gas-phase dissociative electron attachment e⁻ + Ru(EtCp)Et(CO) → RuEt(CO) + EtCp⁻
functional: r²SCAN-D4//ωB97X-D3(BJ)
remark: not checked against measurements
thermochemical threshold energy at 0 K: 2.39 eV

NO⁻ formation via Co atom loss upon electron attachment to gas-phase Co(NO)
functional: CCSD(T)//ωB97X-D3(BJ)
remark: not checked against measurements; a ground state's spin is unsure; lacks the spin-orbit correction
thermochemical threshold energy at 0 K: 1.27 eV

appearance of H⁺ from gaseous IrH₂F under electron impact (co-products: IrHF + 2 e⁻)
functional: B2GP-PLYP-D3(BJ)//ωB97X-D3(BJ)
remark: not checked against measurements; a ground state's spin is unsure
thermochemical threshold energy at 0 K: 16.69 eV

gas-phase dissociative ionization e⁻ + InH2(OSiMe3) → InH(OSiMe3) + H⁺ + 2 e⁻
functional: ωB97M-V//ωB97X-D3(BJ)
remark: not checked against measurements
thermochemical threshold energy at 0 K: 16.42 eV

electron-attachment-induced fragmentation of vapor-phase AlCl(NH₂)₂ into Al(NH₂)₂⁻ and neutral Cl
functional: PBE0-D3(BJ)//ωB97X-D3(BJ)
remark: not checked against measurements
thermochemical threshold energy at 0 K: 4.17 eV

the gas-phase dissociative electron attachment e⁻ + Rh(EtCp)(cod) → Rh(EtCp)⁻ + cod, cod: 1,5-cyclooctadiene
functional: PBE0-D3(BJ)//ωB97X-D3(BJ)
remark: not checked against measurements
thermochemical threshold energy at 0 K: 3.06 eV

electron-attachment-induced fragmentation of vapor-phase MnF₂ into MnF⁻ and neutral F
functional: PBE0-D3(BJ)//ωB97X-D3(BJ)
remark: not checked against measurements
thermochemical threshold energy at 0 K: 4.39 eV

reaction BBrI₂(g) + e⁻ → BBrI⁺(g) + I⁻(g) + e⁻
functional: B2GP-PLYP-D3(BJ)//ωB97X-D3(BJ)
remark: not checked against measurements
thermochemical threshold energy at 0 K: 7.32 eV

the gas-phase dissociative ionization e⁻ + AlCl2(PH3) → AlCl(PH3)⁺ + Cl + 2 e⁻
functional: CCSD(T)//ωB97X-D3(BJ)
remark: not checked against measurements
thermochemical threshold energy at 0 K: 11.01 eV

electron-attachment-induced fragmentation of vapor-phase AlClBr₂ into AlClBr⁻ and neutral Br
functional: PBE0-D3(BJ)//ωB97X-D3(BJ)
remark: not checked against measurements
thermochemical threshold energy at 0 K: 1.81 eV

the gas-phase dissociative ionization e⁻ + Pt(PF3)3 → Pt(PF3)2 + PF3⁺ + 2 e⁻
functional: ωB97M-V//ωB97X-D3(BJ)
remark: not checked against measurements
thermochemical threshold energy at 0 K: 12.76 eV

gas-phase ion-pair formation e⁻ + AlH(NMe2)2 → Al(NMe2)2⁺ + H⁻ + e⁻
functional: CCSD(T)//ωB97X-D3(BJ)
remark: not checked against measurements
thermochemical threshold energy at 0 K: 9.26 eV

dissociative electron capture by gaseous GeF₃Br to give GeF₂Br + F⁻
functional: ωB97M-V//ωB97X-D3(BJ)
remark: not checked against measurements
thermochemical threshold energy at 0 K: 1.78 eV

gas-phase dissociative ionization e⁻ + MeCH=NH → CH3CNH⁺ + H + 2 e⁻, parent molecule: ethanimine
functional: ωB97M-V//ωB97X-D3(BJ)
thermochemical threshold energy at 0 K: 10.20 eV

gas-phase dissociative ionization e⁻ + AgCl(PMe3) → AgCl⁺ + PMe3 + 2 e⁻
functional: ωB97M-V//ωB97X-D3(BJ)
remark: not checked against measurements
thermochemical threshold energy at 0 K: 11.61 eV

gas-phase dissociative electron attachment e⁻ + Te(iPr)Cl → TeCl + iPr⁻
functional: ωB97M-V//ωB97X-D3(BJ)
remark: not checked against measurements
thermochemical threshold energy at 0 K: 2.37 eV

reaction WOBr₄(g) + e⁻ → WOBr₃⁺(g) + Br⁻(g) + e⁻
functional: PBE0-D3(BJ)//ωB97X-D3(BJ)
remark: not checked against measurements
thermochemical threshold energy at 0 K: 6.65 eV

gas-phase ion-pair formation e⁻ + RuMeCl3 → RuMeCl2⁺ + Cl⁻ + e⁻
functional: PBE0-D3(BJ)//ωB97X-D3(BJ)
remark: not checked against measurements; a ground state's spin is unsure
thermochemical threshold energy at 0 K: 8.08 eV

reaction GaHFCl(g) + e⁻ → GaHCl⁺(g) + F⁻(g) + e⁻
functional: r²SCAN-D4//ωB97X-D3(BJ)
remark: not checked against measurements
thermochemical threshold energy at 0 K: 9.75 eV

Cl-atom loss on electron ionization of gaseous SbCl₃(PH₃) (products: SbCl₂(PH₃)⁺ + Cl + 2 e⁻)
functional: r²SCAN-D4//ωB97X-D3(BJ)
remark: not checked against measurements
thermochemical threshold energy at 0 K: 10.18 eV

the gas-phase dissociative electron attachment e⁻ + HfCp(OMe)3 → HfCp(OMe)2 + OCH3⁻
functional: r²SCAN-D4//ωB97X-D3(BJ)
remark: not checked against measurements
thermochemical threshold energy at 0 K: 3.26 eV

electron-attachment-induced fragmentation of vapor-phase HCHO into CH₂⁻ and neutral O
functional: B2GP-PLYP-D3(BJ)//ωB97X-D3(BJ)
remark: not checked against measurements
thermochemical threshold energy at 0 K: 7.00 eV

gas-phase dissociative electron attachment e⁻ + SiMe2(SiMe3) → SiMe(SiMe3) + CH3⁻
functional: CCSD(T)//ωB97X-D3(BJ)
remark: not checked against measurements
thermochemical threshold energy at 0 K: 2.83 eV

gas-phase dissociative ionization e⁻ + Si(NHtBu) → Si⁺ + NHtBu + 2 e⁻
functional: B2GP-PLYP-D3(BJ)//ωB97X-D3(BJ)
remark: not checked against measurements
thermochemical threshold energy at 0 K: 12.18 eV

gas-phase DEA channel TiCl(OH) + e⁻ → TiCl⁻ + OH
functional: r²SCAN-D4//ωB97X-D3(BJ)
remark: not checked against measurements
thermochemical threshold energy at 0 K: 4.29 eV

gas-phase DEA channel IrCl₂(NH₂) + e⁻ → IrCl₂⁻ + NH₂
functional: B2GP-PLYP-D3(BJ)//ωB97X-D3(BJ)
remark: not checked against measurements
thermochemical threshold energy at 0 K: -0.21 eV

dissociative electron capture by gaseous HSO₂ to give SO₂ + H⁻
functional: B2GP-PLYP-D3(BJ)//ωB97X-D3(BJ)
remark: not checked against measurements
thermochemical threshold energy at 0 K: 0.19 eV

the gas-phase dissociative electron attachment e⁻ + SF3Br → SF2Br⁻ + F
functional: CCSD(T)//ωB97X-D3(BJ)
remark: not checked against measurements
thermochemical threshold energy at 0 K: 0.07 eV

gas-phase ion-pair formation e⁻ + InCl(NMe2)2 → In(NMe2)2⁺ + Cl⁻ + e⁻
functional: PBE0-D3(BJ)//ωB97X-D3(BJ)
remark: not checked against measurements; a ground state's spin is unsure
thermochemical threshold energy at 0 K: 6.82 eV

the gas-phase dissociative electron attachment e⁻ + 1-C6H12 → nPr⁻ + allyl, parent molecule: 1-hexene, allyl: allyl radical
functional: PBE0-D3(BJ)//ωB97X-D3(BJ)
remark: not checked against measurements
thermochemical threshold energy at 0 K: 3.15 eV

gas-phase dissociative electron attachment e⁻ + Al(iPr)3 → Al(iPr)2⁻ + iPr
functional: PBE0-D3(BJ)//ωB97X-D3(BJ)
remark: not checked against measurements
thermochemical threshold energy at 0 K: 1.87 eV

gas-phase dissociative electron attachment e⁻ + EtPO3H2 → CH3CHP(O)(OH)2⁻ + H, parent molecule: ethylphosphonic acid
functional: CCSD(T)//ωB97X-D3(BJ)
remark: not checked against measurements
thermochemical threshold energy at 0 K: 2.65 eV